Computed values

Within r2SCAN meta-GGA, tetragonal Pu2Pd2In (space group P4/mbm, tetragonal) is found to have an electrons per atom (filled shells, Pu 6d) of 2.2, a band centre from the Fermi level (filled shells, Pu 6d) of -2.66 eV, an electrons per atom (filled shells, Pu 5f) of 5.4, a band centre from the Fermi level (filled shells, Pu 5f) of -1.03 eV, an electrons per atom (filled shells, Pd 4d) of 9.2 and a band centre from the Fermi level (filled shells, Pd 4d) of -3.56 eV.
Within r2SCAN meta-GGA, orthorhombic Y3CuO (space group Cmcm, orthorhombic) is found to have an electrons per atom (filled shells, Y 4d) of 2.0, a band centre from the Fermi level (filled shells, Y 4d) of -1.68 eV, an electrons per atom (filled shells, Cu 3d) of 9.7, a band centre from the Fermi level (filled shells, Cu 3d) of -3.21 eV, an electrons per atom (filled shells, O 2p) of 4.9 and a band centre from the Fermi level (filled shells, O 2p) of -5.64 eV.
triclinic C24H36N2O4S2 (space group P-1, triclinic) was studied in r2SCAN+rVV10, where its electrons per atom (filled shells, N 2p) equals 3.5, its band centre from the valence band top (filled shells, N 2p) equals -4.00 eV, its electrons per atom (filled shells, S 3p) equals 1.5 and its band centre from the valence band top (filled shells, S 3p) equals -6.97 eV.
trigonal SrCoIO6 (space group P312, trigonal) was studied in r2SCAN meta-GGA, where its electrons per atom (filled shells, Co 3d) equals 7.2, its band centre from the valence band top (filled shells, Co 3d) equals -1.44 eV, its electrons per atom (filled shells, I 5p) equals 1.4, its band centre from the valence band top (filled shells, I 5p) equals -7.13 eV, its electrons per atom (filled shells, O 2p) equals 5.0 and its band centre from the valence band top (filled shells, O 2p) equals -3.52 eV.
Within r2SCAN meta-GGA, hexagonal HfMnB4 (space group P6/mmm, hexagonal) is found to have an electrons per atom (filled shells, Hf 5d) of 3.0, a band centre from the Fermi level (filled shells, Hf 5d) of -4.43 eV, an electrons per atom (filled shells, Mn 3d) of 5.6, a band centre from the Fermi level (filled shells, Mn 3d) of -3.21 eV, an electrons per atom (filled shells, B 2p) of 2.6 and a band centre from the Fermi level (filled shells, B 2p) of -5.60 eV.
Within r2SCAN+rVV10, K2CoS2 (space group Ibam) is found to have an electrons per atom (filled shells, K 3p) of 6.0, a band centre from the valence band top (filled shells, K 3p) of -14.13 eV, an electrons per atom (filled shells, Co 3d) of 7.4, a band centre from the valence band top (filled shells, Co 3d) of -2.28 eV, an electrons per atom (filled shells, S 3p) of 5.2 and a band centre from the valence band top (filled shells, S 3p) of -2.57 eV.
orthorhombic LaAu10Zn2 (space group Fmmm, orthorhombic) was studied in r2SCAN meta-GGA, where its electrons per atom (filled shells, Zn 3d) equals 10 and its band centre from the Fermi level (filled shells, Zn 3d) equals -7.80 eV.
Within r2SCAN meta-GGA, rhombohedral SrPd12P6 (space group R-3m, rhombohedral) is found to have an electrons per atom (filled shells, Pd 4d) of 9.1, a band centre from the Fermi level (filled shells, Pd 4d) of -3.73 eV, an electrons per atom (filled shells, P 3p) of 3.6 and a band centre from the Fermi level (filled shells, P 3p) of -5.13 eV.